Computed values

crystal  symmetry  functional  formation energy [eV atom⁻¹]
BiHgO₂I  P2₁/m, no. 11  r2SCAN+D4  -0.85